DD-r2SCAN gives S on Si's site next to interstitial F in diamond cubic Si (space group Fd-3m) (net spin 0 μB at charge +1 and 1 μB at charge 0) (remark: it has rearranged away from the named sites; such barriers missed their lab check, and real ones can be far lower) a Marcus barrier for conduction-band electron capture by the +1 charge state of 0.15 eV.